Simulation summary

DFT (r2SCAN) predicts that CaB2C4 (Ama2) has a bulk modulus of 147 GPa.

DFT (r2SCAN) gives the yttrium titanium ruthenium oxide YTiRuO6 (P2_1/m, #11) a bulk modulus of 130 GPa.

DFT (r2SCAN) predicts that Cs4PrDy2BiSeS7 (Cm, #8) has a density of 5.11 g/cm³ and an energy above competing phases of 15 meV/atom.

r²SCANh predicts that Ca6La6ScGa6Al6Hf6SbO48 (R-3, #148) has a volume of 13 Å³/atom.